Calculated properties

As1 Ga1 S3 [Cmc21], (010) surface plane | r²SCAN+rVV10 | ionization potential: 5.74 eV